{"formula": "LuInScAlO6", "sg": "R3", "xc": "MACE-MPA-0 (machine-learned potential)", "elastic stiffness constant C44 [GPa]": 78.39, "Γ-point frequency of the computational cell's topmost phonon branch [cm^-1]": 621.1, "ν_H": 0.297, "polycrystalline longitudinal elastic wave velocity v_l [km/s]": 6.494, "isotropic aggregate V_S [km/s]": 3.491, "elastic Debye temperature θ_D [K]": 510.4}
{"formula": "Ga4C3", "sg": "R-3m, rhombohedral", "xc": "PET-OMAD-S (machine-learned potential)", "elastic stiffness constant C44 [GPa]": 81.94, "ν_H": 0.236, "polycrystalline longitudinal elastic wave velocity v_l [km/s]": 6.541, "isotropic aggregate V_S [km/s]": 3.846, "elastic Debye temperature θ_D [K]": 549.0}
{"formula": "Ga5AlAs5Sb", "sg": "P3m1, trigonal", "xc": "GFN1-xTB (tight binding)", "elastic stiffness constant C44 [GPa]": 21.63, "ν_H": 0.310, "H_V (empirical estimate) [GPa]": 3.771}
{"formula": "LaGe2TaO8", "sg": "I-4m2, tetragonal", "xc": "GGA-PBEsol", "elastic stiffness constant C44 [GPa]": 54.33, "Γ-point frequency of the computational cell's topmost phonon branch [cm^-1]": 862.9, "ν_H": 0.338, "polycrystalline longitudinal elastic wave velocity v_l [km/s]": 6.417, "isotropic aggregate V_S [km/s]": 3.171, "elastic Debye temperature θ_D [K]": 455.3}
{"formula": "Ga7As4Sb3", "sg": "R3, rhombohedral", "xc": "PET-OMAD-S (machine-learned potential)", "elastic stiffness constant C44 [GPa]": 29.95, "ν_H": 0.245, "H_V (empirical estimate) [GPa]": 5.149, "polycrystalline longitudinal elastic wave velocity v_l [km/s]": 4.298, "isotropic aggregate V_S [km/s]": 2.498, "elastic Debye temperature θ_D [K]": 282.1}
{"formula": "Cd4ZnTe5", "sg": "R3m, rhombohedral", "xc": "PET-OMAD-S (machine-learned potential)", "elastic stiffness constant C44 [GPa]": 13.29, "ν_H": 0.335, "polycrystalline longitudinal elastic wave velocity v_l [km/s]": 3.249, "isotropic aggregate V_S [km/s]": 1.618, "elastic Debye temperature θ_D [K]": 168.5}
{"formula": "In2BiGaO6", "sg": "R3, rhombohedral", "xc": "SevenNet-0 (machine-learned potential)", "elastic stiffness constant C44 [GPa]": 46.78, "Γ-point frequency of the computational cell's topmost phonon branch [cm^-1]": 580.4, "enthalpy of mixing ΔH_mix from the R3 end members In3GaO6 and Bi3GaO6 [meV atom⁻¹]": -2.847, "ν_H": 0.333, "polycrystalline longitudinal elastic wave velocity v_l [km/s]": 5.039, "isotropic aggregate V_S [km/s]": 2.525}
{"formula": "Hf2Zr2C3N", "sg": "R-3m, rhombohedral", "xc": "PET-MAD-S 1.6 (machine-learned potential)", "elastic stiffness constant C44 [GPa]": 166.8, "ν_H": 0.213, "polycrystalline longitudinal elastic wave velocity v_l [km/s]": 6.644, "isotropic aggregate V_S [km/s]": 4.011, "elastic Debye temperature θ_D [K]": 566.8}
{"formula": "HgInAlO4", "sg": "R3m, rhombohedral", "xc": "MACE-MPA-0 (machine-learned potential)", "elastic stiffness constant C44 [GPa]": 18.89}
{"formula": "Mn3Co3Si2", "sg": "R-3m, rhombohedral", "xc": "SevenNet-0 (machine-learned potential)", "elastic stiffness constant C44 [GPa]": 52.99, "ν_H": 0.359}
{"formula": "Ga3Al3As5Sb", "sg": "P3m1, trigonal", "xc": "GFN1-xTB (tight binding)", "elastic stiffness constant C44 [GPa]": 19.73, "ν_H": 0.327, "H_V (empirical estimate) [GPa]": 3.621}
{"formula": "InGa2P2As", "sg": "P3m1, trigonal", "xc": "GFN1-xTB (tight binding)", "elastic stiffness constant C44 [GPa]": 29.68, "ν_H": 0.294, "H_V (empirical estimate) [GPa]": 4.931}